First-principles data

r2SCAN with semicore states run on amorphous InGaZnO4 generated with a cooling rate of 3 K/ps, O atom (bonded to 3 In at 2.05 to 2.20 Å), pristine structure from quench run 3 (remark: such values missed their lab check; a learned potential made the glass) finished: quadrupole coupling C_Q of ¹⁷O = 3.38 MHz